With HSE06 hybrid DFT, we obtain for the (10-11) surface of WB2 (R-3m) (12.3 Å film) (remark: doubtful: it includes the strain energy of another functional's geometry) a surface energy σ of 3.0 J/m^2.

With DFT (PBEsol), we obtain for BaLaAgS3 (P21/m) a formation energy of -1.7 eV per atom.

With r2SCAN meta-GGA, we obtain for ordered Ba5As1.5P1.5 (Amm2) a D(E) averaged from about 0.4 eV below to about 0.4 eV above EF of 0.340 states/eV per atom.

Calculations on V5RuFe4(101) (P4/mmm) (slab thickness = 8.5 Å) with DFT (PBEsol) (remark: doubtful) yield a WF of 4.5 eV.

With BEEF-vdW, we obtain for a niobium-for-scandium substitution (site 2 of 3) in Sc5Ir6Sn (C2/m) (substitution level 1/10) a substitutional energy of 1.5 eV.

Calculations on the (0001) surface of Ca2RuZn6 (P-3m1) (11.6 Å film) with r2SCAN meta-GGA yield a mean nearest-neighbour (NN) spacing of 2.643 Å, a z_max − z_min of the slab's atomic positions of 9.637 Å and a shortest interatomic distance of 2.468 Å.

Calculations on BaSr3Sb4H4 (P1) with DFT (PBEsol) yield a ρ_calc of 4.908 g/cm^3, a mean nearest-neighbour (NN) spacing of 2.207 Å, an a-axis lattice constant of 5.254 Å, a b of 8.172 Å, a lattice parameter c of 8.233 Å and an average bond length from Ba to its 2 closest atoms of 2.796 Å.

With optB86b-vdW, we obtain for substitutional niobium (site 2 of 2) in ST12 Ge (substitution level 1/24) (remark: doubtful: it includes the strain energy of another functional's geometry) a substitutional energy of 1.4 eV.